{"compound": "α-cristobalite SiO2(101) with 4.9 single silanols per nm²", "system": "band of the bend of OH bonded to Si (mixed with the Si-O stretch of OH bonded to Si; motion of the slab's own bonds; the higher in wavenumber of 2 such; one mode per cell) at the reacting site before the step O-HfCl3* + Me2NNH2 → O-HfCl2(NHNMe2)* + HCl (earlier: HfCl4 binds at O-H and loses Cl as HCl), 1.6 nm² cell", "method": "GGA-PBEsol", "remark": "not checked against measurements; rough, from few k-points", "total in-plane IR intensity per cell (both components added) [km/mol]": 120}